- calcium stannate (CaSnO3) in P21/c: r²SCAN valence-band separation E_v1 − E_v2 0.00 eV
- Na2InAlF6 in R3: r²SCAN valence-band separation E_v1 − E_v2 2.60 eV
- beta-rubidium oxalate: r²SCAN valence-band separation E_v1 − E_v2 0.00 eV
- RbKPbF6 in P-31c: r²SCAN valence-band separation E_v1 − E_v2 0.00 eV
- C13H11BrN2O3S in P21: r2SCAN+rVV10 valence-band separation E_v1 − E_v2 0.00 eV
- CsYTe4 in P4/nbm: r2SCAN+rVV10 valence-band separation E_v1 − E_v2 0.73 eV
- CaPaO2N in I4/mcm: r²SCAN valence-band separation E_v1 − E_v2 1.33 eV
- Na10Be4Si4O17 in P-43m: r²SCAN valence-band separation E_v1 − E_v2 0.35 eV
- KNa3Au2Bi2 in Pm: r2SCAN+rVV10 valence-band separation E_v1 − E_v2 0.07 eV
- C7H6BrCl in Pna21: r2SCAN+rVV10 valence-band separation E_v1 − E_v2 0.00 eV
- H3SI in R3m: r2SCAN+rVV10 valence-band separation E_v1 − E_v2 0.05 eV
- Rb5OIBr2 in Immm: r2SCAN+rVV10 valence-band separation E_v1 − E_v2 0.50 eV
- NaScSiO4 in Pnma: r²SCAN valence-band separation E_v1 − E_v2 0.00 eV
- Ac2CdOsO8 in P-1: r²SCAN valence-band separation E_v1 − E_v2 0.08 eV
- NaCa2Br5 in Cmcm: r2SCAN+rVV10 valence-band separation E_v1 − E_v2 0.22 eV
- FrRbH2 in P4/mmm: r2SCAN+rVV10 valence-band separation E_v1 − E_v2 0.31 eV
- Ca2NiH4 in C2/c: r²SCAN valence-band separation E_v1 − E_v2 0.00 eV
- CdAlAsSe in R3m: r2SCAN+rVV10 valence-band separation E_v1 − E_v2 0.00 eV
- K2NaZn2H5C4O14 in P21/c: r2SCAN+rVV10 valence-band separation E_v1 − E_v2 0.00 eV
- SrCa2V2O8 in R-3m: r²SCAN valence-band separation E_v1 − E_v2 0.04 eV
- CdZrBr6 in P-31c: r2SCAN+rVV10 valence-band separation E_v1 − E_v2 0.00 eV
- Rb3Bi2Br3Cl6 in P321: r2SCAN+rVV10 valence-band separation E_v1 − E_v2 0.77 eV
- Li3Sr2TaN4 in Pnnm: r²SCAN valence-band separation E_v1 − E_v2 0.00 eV
- SrCdCl4 in I41/a: r2SCAN+rVV10 valence-band separation E_v1 − E_v2 0.00 eV
- Ac2O3 in P-3m1: r²SCAN valence-band separation E_v1 − E_v2 0.06 eV
- C11H19NO8 in P21: r2SCAN+rVV10 valence-band separation E_v1 − E_v2 0.00 eV
- Li2HgGeO4 in I-42m: r²SCAN valence-band separation E_v1 − E_v2 0.82 eV
- KScS2 in P63/mmc: r²SCAN valence-band separation E_v1 − E_v2 0.00 eV
- C14H12N2O5 in P-1: r2SCAN+rVV10 valence-band separation E_v1 − E_v2 0.10 eV
- kesterite-type copper zinc germanium selenide: r²SCAN valence-band separation E_v1 − E_v2 0.00 eV
- BeIn2Se4 in I-42m: r2SCAN+rVV10 valence-band separation E_v1 − E_v2 0.00 eV
- K2SrP2O6 in C2/m: r²SCAN valence-band separation E_v1 − E_v2 0.58 eV